First-principles data

[GGA-PBEsol] Na1 O8 Sc1 W2 [P3̄m1]: effective mass of electrons = 1.11 m0